{"formula": "Zn6SeS2Te3", "sg": "P31m", "case": "Ga substituting for Zn (next to 2 S, 1 Se and 1 Te), 1 in 18", "xc": "PBEsol+D3(BJ)+U", "remark": "doubtful", "total spin magnetic moment of the cell [μ_B]": 0.216, "maximum site-projected spin moment [μ_B]": 0.054}
{"formula": "CdHg3SeSTe2", "sg": "Cm", "xc": "MACE-MPA-0 (machine-learned potential)", "highest zone-center phonon frequency of the computed cell [cm-1]": 220.6, "E_mix (ref. CdHg3Se2Te2 and CdHg3S2Te2, both Cmm2) [meV/atom]": 0.848}
{"formula": "monoclinic Sb4SeTe5", "sg": "P2/m", "case": "free-standing 2D crystal, thickness 1 layer", "xc": "r2SCAN+D3(BJ)", "computed band gap [eV]": 0.76}
{"formula": "body-centered cubic Rb", "case": "neutral rubidium vacancy (V_Rb), relative to the pure elements, supercell of 32 atoms", "xc": "MACE-MPA-0 (machine-learned potential)", "formation enthalpy [eV]": 0.18, "lab value": "Rb (bcc, Im-3m): vacancy formation energy 0.31 eV (equilibrium heat capacity)"}
{"formula": "tetragonal InScN2", "sg": "P4/mmm", "case": "(110) slab, t_film = 9.1 Å", "xc": "rSCAN", "conduction band minimum below the vacuum level [eV]": 3.53}
{"formula": "rhombohedral Sn3S5Se", "sg": "R3", "xc": "PET-OMat-S+D3(BJ) (machine-learned potential)", "single-crystal elastic constant C44 [GPa]": 4.76, "Hill-averaged Poisson ratio": 0.254}
{"formula": "trigonal Ge3Si", "sg": "P3m1", "case": "(11-20) slab, 12.0-Å-thick slab passivated with hydrogen", "xc": "revPBE", "remark": "doubtful: it includes the strain energy of another functional's geometry", "surface energy referenced to the bulk and molecular H2 [J/m²]": 0.189}
{"formula": "Ga8Te3SeS4", "case": "free-standing 2D crystal", "xc": "r2SCAN meta-GGA", "mean nearest-neighbour distance [angstrom]": 2.450, "thickness t measured between outermost atomic centres [angstrom]": 4.796, "cell parameter a [angstrom]": 7.613, "average distance d_avg from Se to the 3 nearest atoms [angstrom]": 2.441, "average distance d_avg from Te to the 3 nearest atoms [angstrom]": 2.607}
{"formula": "orthorhombic Cu5Mg3", "sg": "Amm2", "case": "(010) slab, t_film = 6.0 Å", "xc": "DFT (PBEsol)", "γ_surf [J/m²]": 1.44}
{"formula": "trigonal Ga5InN6", "sg": "P31m", "xc": "HSE06@PBE", "computed band gap [eV]": 2.60}
{"formula": "ScGaSb2", "sg": "R-3m", "case": "Zn substituting for Ga, 14.3% Zn", "xc": "DFT (PBEsol)", "mean density of states in a window of roughly ±0.4 eV centred on E_F [states/eV per atom]": 0.654}
{"formula": "rhombohedral Pd3Pb2As", "sg": "R-3m", "case": "neutral arsenic vacancy (V_As), relative to the pure elements, supercell of 24 atoms", "xc": "DFT (PBE)", "formation enthalpy [eV]": 1.68}